First-principles data

## Mg3S2Se (space group I-4m2, #119), neutral oxygen interstitial defect (O_i), 30-atom supercell, referenced to the pure elements
LDA results
remark: doubtful: it includes the strain energy of another functional's geometry
defect formation enthalpy ΔHf: -1.0 eV

## Mo2Se8TaW (space group Pmm2, #25), neutral molybdenum-site vacancy (V_Mo) (site 2 of 2), 24-atom supercell, referenced to the pure elements
LDA results
remark: doubtful: it includes the strain energy of another functional's geometry
defect formation enthalpy ΔHf: 5.2 eV

## As2Cu2Mg3Te (space group P4/mmm, #123), neutral tellurium-site vacancy (V_Te), 32-atom supercell, referenced to the pure elements
PET-OMat-S (machine-learned potential) results
defect formation enthalpy ΔHf: 2.0 eV

## YSc4N5 (space group C2/m), neutral N vacancy (next to 4 Sc and 2 Y), 30-atom cell, from the pure elements
PET-OMat-S+D3(BJ) (machine-learned potential) results
defect formation enthalpy ΔHf: 3.7 eV

## Li2NbO6Ta (space group R3, #146), neutral niobium-site vacancy (V_Nb), 40-atom supercell, referenced to the pure elements
PBEsol results
defect formation enthalpy ΔHf: 17.9 eV

## HfS3SeZr (space group P3m1, #156), neutral sulfur-site vacancy (V_S) (site 2 of 3), 24-atom supercell, referenced to the pure elements
PBE+D3(BJ) results
defect formation enthalpy ΔHf: 4.3 eV

## tin carbide (space group R3m, #160), neutral copper interstitial defect (Cu_i), in the carbon-rich limit, using a cell of 32 atoms
BLYP results
remark: doubtful: it includes the strain energy of another functional's geometry
defect formation enthalpy ΔHf: 3.3 eV

## rutile rhodium dioxide, neutral hydrogen interstitial defect (H_i), in the oxygen-rich limit, using a cell of 24 atoms
SevenNet-l3i5 (machine-learned potential) results
defect formation enthalpy ΔHf: -1.0 eV

## delta-titanium nitride, neutral hydrogen interstitial defect (H_i), in the titanium-rich limit, using a cell of 32 atoms
PBE results
defect formation enthalpy ΔHf: 2.4 eV

## CNZr2 (space group R-3m, #166), neutral carbon-site vacancy (V_C), 28-atom supercell, referenced to the pure elements
PBEsol results
defect formation enthalpy ΔHf: 1.5 eV

## C2SiTa (space group P3m1, #156), neutral silicon-site vacancy (V_Si) (site 1 of 2), 32-atom supercell, referenced to the pure elements
PET-MAD-S 1.6 (machine-learned potential) results
defect formation enthalpy ΔHf: 5.8 eV

## rutile germanium dioxide, neutral oxygen-site vacancy (V_O), in the oxygen-rich limit, using a cell of 24 atoms
PBE+D3 results
remark: doubtful: it includes the strain energy of another functional's geometry
defect formation enthalpy ΔHf: 4.5 eV

## CNTi4 (space group Cmmm, #65), neutral carbon-site vacancy (V_C), 24-atom supercell, referenced to the pure elements
r2SCAN results
remark: doubtful: it includes the strain energy of another functional's geometry
defect formation enthalpy ΔHf: 2.6 eV

## CdMnO6Ti2 (space group Pc, #7), neutral titanium antisite on the cadmium site (Ti_Cd), 40-atom supercell, referenced to the pure elements
PBEsol results
remark: not the ground state
defect formation enthalpy ΔHf: -2.9 eV

## InGaZnO4 (space group R3m), neutral In-on-Ga antisite, 28-atom cell, from the pure elements
WC results
remark: doubtful: it includes the strain energy of another functional's geometry
defect formation enthalpy ΔHf: 1.6 eV

## aluminum chloride (space group C2/m, #12), neutral oxygen interstitial defect (O_i), biaxially strained by -1.5% in the (001) plane, supercell of 32 atoms, aluminum-rich
PBEsol+D3(BJ) results
remark: doubtful: it includes the strain energy of another functional's geometry
defect formation enthalpy ΔHf: -0.1 eV

## monoclinic HfO2 (space group P21/c), neutral Hf vacancy, 24-atom cell, O-rich
SevenNet-0+D3(BJ) (machine-learned potential) results
defect formation enthalpy ΔHf: 5.5 eV

## CdLa2Pd2 (space group P4/mbm, #127), neutral palladium interstitial (Pd_i), 30-atom supercell, referenced to the pure elements
PET-MAD-S 1.6 (machine-learned potential) results
defect formation enthalpy ΔHf: 0.0 eV

## rock-salt ScAs (space group Fm-3m), neutral Sc vacancy, 32-atom cell, As-rich
PBEsol results
defect formation enthalpy ΔHf: 2.6 eV

## fluorite-type cobalt disilicide (space group Fm-3m, #225), neutral silicon antisite on the cobalt site (Si_Co), in the cobalt-rich limit, using a cell of 24 atoms
PBE results
remark: doubtful: it includes the strain energy of another functional's geometry
defect formation enthalpy ΔHf: 3.2 eV

## Al4N3P (space group Pm, #6), neutral nitrogen antisite on the phosphorus site (N_P), (001) biaxial strain ε = +1.5% (indexed on the ordered crystal's axes), 32 atoms per cell, elemental reference states
PBE results
defect formation enthalpy ΔHf: -2.5 eV

## NbRu2Ti (space group Fm-3m, #225), neutral titanium-site vacancy (V_Ti), 32-atom supercell, referenced to the pure elements
PET-OMAD-S (machine-learned potential) results
defect formation enthalpy ΔHf: 1.8 eV

## Ge3N8Si3 (space group P-6, #174), neutral germanium interstitial (Ge_i), 28-atom supercell, referenced to the pure elements
PBEsol results
defect formation enthalpy ΔHf: 4.9 eV

## ruthenium diboride (space group Pmmn, #59), neutral boron interstitial (B_i), in the boron-rich limit, using a cell of 24 atoms
PBEsol results
defect formation enthalpy ΔHf: 2.8 eV

## CuPSr (space group P63/mmc, #194), neutral copper antisite on the phosphorus site (Cu_P), 24-atom supercell, referenced to the pure elements
PBEsol results
defect formation enthalpy ΔHf: 3.2 eV

## TiNi3-type ThPd3 (space group P63/mmc), neutral Pd vacancy (site 1 of 2), 32-atom cell, Pd-rich
r2SCAN+SOC results
remark: doubtful: it includes the strain energy of another functional's geometry
defect formation enthalpy ΔHf: 1.9 eV

## MgNbO6Ta (space group P42nm, #102), neutral niobium antisite on the tantalum site (Nb_Ta), 36-atom supercell, referenced to the pure elements
PET-OMat-S (machine-learned potential) results
defect formation enthalpy ΔHf: 1.1 eV

## InGa2Al2As5 (space group Cm), neutral Al vacancy (site 1 of 2), 30-atom cell, from the pure elements
PBEsol results
remark: doubtful
defect formation enthalpy ΔHf: 3.6 eV

## barium titanate (space group Pm, #6), neutral titanium-site vacancy (V_Ti), 30-atom supercell, referenced to the pure elements
PBEsol results
defect formation enthalpy ΔHf: 14.6 eV

## W2Mo2S7Se (space group Cm), neutral Se-on-W antisite (next to 6 S), 24-atom cell, from the pure elements
SevenNet-0+D3(BJ) (machine-learned potential) results
defect formation enthalpy ΔHf: 4.2 eV

## Al12NbTa2Ti (space group Pmmm, #47), neutral tantalum antisite on the aluminum site (Ta_Al) (site 2 of 6), 32-atom supercell, referenced to the pure elements
PBEsol results
defect formation enthalpy ΔHf: 1.0 eV

## CdHgSe2 (space group P3m1, #156), neutral mercury-site vacancy (V_Hg), 36-atom supercell, referenced to the pure elements
PET-OMat-S (machine-learned potential) results
defect formation enthalpy ΔHf: 1.9 eV